Q: What does HSE06 give for TlSbSe2 in Amm2, No. 38?
A: The computed band-gap energy is 0.5 eV.
In experiments on TlSbSe2 (monoclinic, P21), the band gap is 0.82 eV (single crystal).

Task: estimate the r²SCAN result for Si2BON3 in R32, No. 155.
Answer: ΔEf -1.7 eV atom⁻¹